orthorhombic Ag3NaO2 (Ibam) by DFT (r2SCAN) -> gap slope with pressure 8.1 meV/GPa, calculated gap slope with log volume -0.55 eV, calculated least direct gap slope with log volume -0.55 eV, hydrostatic bulk modulus 67.7 GPa
AlNbO4 (C2/m) by DFT (r2SCAN) -> gap slope with pressure 3.8 meV/GPa, calculated gap slope with log volume -0.74 eV, calculated least direct gap slope with log volume -1.81 eV, hydrostatic bulk modulus 193 GPa
hexagonal La4BaSi3O13 (P63) by DFT (r2SCAN) -> gap slope with pressure 43.4 meV/GPa, calculated gap slope with log volume -5.26 eV, calculated least direct gap slope with log volume -5.26 eV, hydrostatic bulk modulus 121 GPa
orthorhombic CrLaS3 (Pnma) by DFT (r2SCAN) -> gap slope with pressure -14.6 meV/GPa, calculated gap slope with log volume 1.31 eV, calculated least direct gap slope with log volume 1.31 eV, log moment slope with log volume 0.31, hydrostatic bulk modulus 89.4 GPa